Calculated properties

alpha-alumina, rhodium-for-aluminum substitution (RhAl), charge -1, spin 1/2, about C1 symmetry, nucleus: O with 3 Al at 1.82 to 1.99 Å and 1 Rh at 2.07 Å, 2.07 Å from the atom with the most spin | HSE06 hybrid DFT | principal ¹⁷O hyperfine value (smallest in size): -12.0 MHz | principal ¹⁷O hyperfine value (middle in size): -12.0 MHz | principal ¹⁷O hyperfine value (largest in size): -19.6 MHz | core-polarization part of the isotropic ¹⁷O hyperfine coupling: 1.10 MHz